First-principles data

According to r2SCAN+rVV10, Ho4 Os1 Te1 (Pnma) has a shear modulus of 34 GPa and an elastic modulus (E) of 87 GPa.
According to DFT-r2SCAN, Hf1 Ni3 P2 (C2/m) has a volume per atom of 12.4 Å³ per atom.
At the DFT-r2SCAN level, Al1 Bi1 Cd2 O6 (R3) shows a net magnetic moment μ of 0.00 μB per atom.
According to r2SCAN+U ΔSCF, scaled to measurement, Al6 O16 Sr4 W1 (I-43m) (remark: in a strongly distorted host) has an estimated E_abs (Ce³⁺, lowest 4f→5d) of 3.73 eV.
At the DFT-r2SCAN level, Ag1 Ge2 O48 Si21 (P1) shows a crystal density of 2.93 g/cm^3 and a crystal binding energy relative to isolated atoms of 6.13 eV atom⁻¹.
At the r2SCAN+rVV10 level, Au2 Sc2 Tl1(310) surface (P4/mbm) shows a WF of 4.14 eV.
According to DFT-r2SCAN, Ho1 Ir1(111) surface (Pm-3m) has a surface formation energy of 1.79 J/m².
According to DFT-r2SCAN, La16 Sb1 Si11 (P-4) has a crystal density of 5.34 g/cm^3, a decomposition energy (negative if stable) of 3 meV atom⁻¹, a crystal binding energy relative to isolated atoms of 4.98 eV atom⁻¹ and a density of states at the Fermi level of 0.51 per eV per atom.